compound  symmetry  case  functional  remark  result
tetragonal Sr2CoPtO6 (100) surface  I4/m, no. 87  7.9 Å thick film  HSE06  doubtful: the run may have ended in a false, metastable or unconverged electronic or spin state  density of states within about 0.2 eV of the Fermi level 0.086 states/eV per atom; spin polarisation near the Fermi level 99.98 %
tetragonal BaAg2GaGe  P4/nmm, no. 129  -  r²SCAN+SOC  doubtful  density of states within about 0.2 eV of the Fermi level 0.470 states/eV per atom